DFT results

## Bi1 Ga1 Te3 (space group Cmc2₁)
optB88-vdW results
volume: 36.7 Å³/atom

## Ac1 Ag1 H1 P1 (space group P4/nmm)
SevenNet-0 (machine-learned potential) results
volume: 18.8 Å³/atom

## ordered HgSi₀.₂₅Ge₀.₇₅Te (space group P3m1), ε_biax = -2.25% in the (0001) plane
r2SCAN+SOC results
volume: 26.9 Å³/atom

## Al1 In5 P4 Sb2 (space group P3m1), [1-100] axis strained uniaxially by -1.5%
SevenNet-l3i5 (machine-learned potential) results
volume: 28.4 Å³/atom